Calculated properties

We ran r²SCAN shifted to the HSE06 gap on Li6TlIrO6 (R-3m) and found that its ordinary index no at 589 nm (E ⊥ c) is 2.16 and its refractive index along the c axis at 589 nm is 2.93.
We ran r²SCAN+rVV10 on C12H8Br2CoN4 (Pnnm) and found that its 300 K effective density of valence-band states NV is 3.5e+20 cm⁻³, its VB1–VB2 splitting in the spin channel of the VBM is 0.00 eV and its energy spacing ΔE between the α- and β-spin valence-band tops is 0.01 eV.
We ran r2SCAN on CePt2In2 (P21/m) and found that its mean Ce Bader volume is 20.1 Å3, its mean Pt Bader volume is 24.0 Å3 and its mean In Bader volume is 18.8 Å3.
We ran r²SCAN+rVV10 on C4H9Br3FMnN (P21) and found that its magnetization M is 0.00 μB/atom.
We ran HSE06 on Ag4ICl3 (I-42m) and found that its theoretical energy band gap is 2.56 eV.
We ran r2SCAN on DyRu2Si2 (I4/mmm) and found that its bulk elastic modulus is 163 GPa.
When FeNi (Pmma) is calculated with r2SCAN, the real part of the relative permittivity at 633 nm is 1.7 and the imaginary part of the relative permittivity at 633 nm is 28.
When ScCo4Sn2Ge4 (I-42m) is calculated with r2SCAN, the lightness in the CIE L*a*b* color space is 77, the a* is -1, the color parameter b* is 3 and the CIE 1976 a,b chroma is 3.